First-principles data

Sc2GaAlN4 (space group #12), (010) face, 4.6 Å thick layer by HSE -> electron affinity 2.69 eV
GaAl3PSb3 (space group #160), (11-20) face, 10.6 Å thick layer by r²SCAN -> electron affinity 4.25 eV
Zn2GaPN4 (space group I-4), (100) surface, 8.9 Å film by DFT-LDA -> electron affinity 5.80 eV
PtTe, thin (101)-oriented layer, ~14 Å thick, outermost Te replaced by S by SOGGA -> electron affinity 5.15 eV
MgBeSe2 (space group #156), (11-20) face, 9.7 Å thick layer by PBE0@PBE -> electron affinity 2.17 eV
SbGaSe2Te (space group #6), ultrathin sheet, 2 layers thick by r²SCAN+D3(BJ) (remark: doubtful) -> electron affinity 5.44 eV
ScI3, ultrathin sheet by N12-SX -> electron affinity 3.47 eV
Hg2STe (space group #122), (110) face, 4.4 Å thick layer by r²SCAN+SOC -> electron affinity 3.91 eV
TiS2 (space group P63mc), sheet, 5 layers by optPBE-vdW (remark: doubtful: the smearing may have much effect on the result) -> electron affinity 5.97 eV
YScO3 (space group Pnma), (001) surface, 10.8 Å film by r²SCAN -> electron affinity 1.77 eV
Cd4SSe2Te (space group #121), (100) face, 15.3 Å thick layer by HISS (remark: doubtful: the cell's symmetry or starting geometry may have kept it from a lower structure) -> electron affinity 3.93 eV
NaAlP2Se6 (space group C2), sheet, 3 layers by HSE12 -> electron affinity 3.56 eV